DFT results

interstitial O near the interface of SiO2 on Si3N4, 5.5 Å into the amorphous SiO2 from interface 1, bonded to 2 Si at charge 0, bonded to 2 Si at charge -2 | r²SCAN (remark: one site in one model; a metastable level in HSE06; not converged with the cell's size; its depth differs with its charge; the same calculation in HSE06 missed its lab check) | Fermi level above the amorphous Si3N4 VBM at which charge states -1 and -2 have equal formation energy: 0.93 eV